Simulation summary

At the HSE06 level, aluminum at the magnesium position in Ca2Mg2GeSi in #99 shows a transition level above valence band (+1/0) of 0.48 eV and a transition level below conduction band (+1/0) of 0.01 eV. According to r²SCAN with HSE06 band edges, Be vacancy in BeGeAs2 in I-42d (remark: further charges may be stable) has a transition level above valence band (-1/-2) of 0.59 eV and a transition level below conduction band (-1/-2) of 0.71 eV. At the r²SCAN+rVV10 with HSE06 band edges level, phosphorus at the sulfur position in SrS3 (strontium sulfide) in #41 (site at 0 0 0.46, multiplicity 4, Wyckoff letter a) shows an emission width at 300 K (electron capture at charge 0) of 0.38 eV. According to HSE06, Zn on S's site in MgZn3S4 in P-43m has a transition level above valence band (+4/+2) of 0.36 eV, a transition level below conduction band (+4/+2) of 3.21 eV, a transition level above valence band (+2/+1) of 2.03 eV, a transition level below conduction band (+2/+1) of 1.54 eV, a transition level above valence band (+1/0) of 2.09 eV and a transition level below conduction band (+1/0) of 1.48 eV.